Simulation summary

We ran r²SCAN+U on double perovskite Ca2FeSbO6 (calculated at 600 K) and found that its third- to second-order force ratio F3/F2 in percent at classical thermal displacements is 20, its 4ph percentage of the scattering rate of heat-carrying modes is 14 and its percentage contribution of tunneling to thermal conductivity is 25. When rhombohedral nickel phosphorus trisulfide (R-3) (calculated at 300 K) is calculated with r²SCAN+rVV10, the cutoff frequency for 50% of the phonon heat transport is 65 cm⁻¹ and the cutoff frequency for 90% of the phonon heat transport is 125 cm⁻¹.